Task: estimate the r2SCAN+rVV10 result for tetragonal NbPd3(101) on monoclinic TaON(100).
Answer: shortest film–substrate distance 2.00 angstrom and interface dipole potential step ΔV -0.457 eV

Task: estimate the r2SCAN+rVV10 result for hexagonal SrPd5(0001) on cubic ZnS(110).
Answer: shortest film–substrate distance 2.36 angstrom and interface dipole potential step ΔV -0.907 eV

Task: estimate the r2SCAN+rVV10 result for tetragonal CuAl2(110) on monoclinic Y2SiO5(11-1).
Answer: shortest film–substrate distance 1.79 angstrom and interface dipole potential step ΔV 2.04 eV

Task: estimate the r2SCAN+rVV10 result for Fe2P-type Pd2Si(11-21) on cubic AlSb(110).
Answer: shortest film–substrate distance 2.50 angstrom and interface dipole potential step ΔV 0.568 eV

Q: What does r2SCAN+rVV10 give for P21/m MoTe2(001) on R-3m NaHoS2(0001)?
A: The shortest film–substrate distance is 3.12 angstrom and the interface dipole potential step ΔV is 1.31 eV.

Q: What does r2SCAN+rVV10 give for R-3 Ba2BiSbO6(01-12) on C2/m Ga2O3(100)?
A: The shortest film–substrate distance is 1.89 angstrom.

Q: What does r2SCAN+rVV10 give for hexagonal MoP(0001) on tetragonal Si3Ge(110) [diamond structure (100)]?
A: The shortest film–substrate distance is 2.41 angstrom and the interface dipole potential step ΔV is -0.272 eV.

Q: What does r2SCAN+rVV10 give for cubic LiCl(100) on rhombohedral B6P(10-11)?
A: The shortest film–substrate distance is 1.90 angstrom and the interface dipole potential step ΔV is -3.27 eV.

Q: What does r2SCAN+rVV10 give for Im-3m Nb(100) on P21/c GeS2(001)?
A: The shortest film–substrate distance is 2.39 angstrom and the interface dipole potential step ΔV is -1.54 eV.

Q: What does r2SCAN+rVV10 give for tetragonal MoSi2(110) on rhombohedral Bi2Te2Se(0001)?
A: The shortest film–substrate distance is 2.76 angstrom and the interface dipole potential step ΔV is -0.156 eV.

Task: estimate the r2SCAN+rVV10 result for Fm-3m YSb(100) on Fm-3m KCl(100), fit 2.
Answer: shortest film–substrate distance 2.93 angstrom and interface dipole potential step ΔV 1.48 eV

Task: estimate the r2SCAN+rVV10 result for R-3m Ba2NF(01-12) on Fd-3m Si(111), fit 4.
Answer: shortest film–substrate distance 3.49 angstrom